Ba₈Cu₃Au (space group C2/m) | HSEsol+SOC (remark: doubtful: it includes the strain energy of another functional's geometry) | ΔH_mix relative to Ba₂Cu (I4/mmm) and Ba₂Au (I4/mmm): -3.222 meV/atom